Calculated properties

[CCSD(T)//ωB97X-D3(BJ)] gas-phase reaction SiBr2(OCH3)2 + CH3OH → SiBr(OCH3)3 + HBr: enthalpy of reaction at 298 K = -32.1 kJ/mol
[r²SCAN ΔSCF on r²SCAN+rVV10 geometries] bare TiN(100), Cl atom (bonded to Ti of the surface) of the adsorbed product of the step TiCl4 → TiCl3* + Cl*, coverage 0.86 per nm² (remark: not checked against measurements; not fully relaxed in its magnetic state; the product may have lower forms): Cl 2p3/2 BE shift (after adding the work function of the surface without adsorbates, reference: Cl attached to Ti in TiCl4 vapor) = -5.37 eV, Cl 2p3/2 BE shift, initial-state part (adsorbate-free surface WF added, reference: Cl bonded to Ti in gas-phase TiCl4) = -3.29 eV, Cl 2p3/2 BE shift due to final-state effects, referenced to Cl bound to Ti in TiCl4 vapor (WF of the adsorbate-free surface added to the BE) = -2.08 eV